First-principles data

## ordered Ge₀.₅Si₀.₅ZrO₄ (space group Imm2)
r2SCANh results
remark: doubtful: it includes the strain energy of another functional's geometry
energy difference ΔE with respect to the Cmm2 arrangement having 60% dissimilar-atom pairs: 6.143 meV/atom